Crystal & Space group & System & Method & DOS within ~0.4 eV of E$_{F}$ [states/eV per atom] \\
\hline
Hf$_{2}$Ni$_{8}$AgHg & Pmn2$_{1}$ & 2 + 2 superlattice & LDA & 0.723 \\
TaNbRu2Co2Pt2 & Pmmm & 1 + 1 superlattice & PBEsol & 0.785 \\